## cristobalite-like GeSe2 [I-42d], Ca on Ge's site
HSE results
remark: a further charge may be stable
upper limit of the stable charge-state range: 0.00 e
lowest stable net charge: -2 e

## 2H-MoTe2 [P63/mmc], interstitial Na
r²SCAN+rVV10 with HSE06 band edges results
remark: a lower state may be missing; a further charge may be stable
upper limit of the stable charge-state range: 1 e
lowest stable net charge: 0.00 e

## zinc-blende gallium(III) antimonide [F-43m, no. 216], substitutional K on the Ga site (KGa)
HSE results
remark: a further charge may be stable
upper limit of the stable charge-state range: 0.00 e
lowest stable net charge: -2 e

## monoclinic As2Se3 [P21/c], Ca on As's site, on the 4e site with 3 Se neighbours at a mean 2.42 Å
HSE results
remark: a charge may not be stable; not checked against measurements
upper limit of the stable charge-state range: 3 e